r2SCAN predicts that Nb<sub>3</sub>AlO<sub>6</sub> (P1) has a largest atomic magnetic moment of 0.21 Bohr magnetons and a magnetization of 0.00 T.
r2SCAN+U predicts that NiCu<sub>3</sub>O<sub>6</sub> (P1) (remark: the magnetic order is undecided) has a largest atomic magnetic moment of 1.09 Bohr magnetons, a magnetization of 0.12 T and an energetic preference for ferromagnetism over the lowest-lying alternative ordering of 0.0 meV per magnetic atom.
r2SCAN gives Ta<sub>2</sub>EuS<sub>6</sub> (P2<sub>1</sub>/c) (remark: the magnetic order is undecided) a largest atomic magnetic moment of 6.71 Bohr magnetons, a magnetization of 0.00 T, a magnitude of the spin polarisation of the Fermi-level density of states of 0.00 % and an energetic preference for ferromagnetism over the lowest-lying alternative ordering of -3 meV per magnetic atom.
r2SCAN predicts that RhCu<sub>2</sub>SrN<sub>3</sub> (Pm) (remark: the magnetic order is undecided) has a largest atomic magnetic moment of 0.10 Bohr magnetons, a magnetization of 0.01 T and a magnitude of the spin polarisation of the Fermi-level density of states of 6 %.